SnSSe [Pmc21, no. 26] by MACE-MPA-0+D3(BJ) (machine-learned potential) => energy per atom referenced to the Pmn21 atomic arrangement 0.424 meV atom⁻¹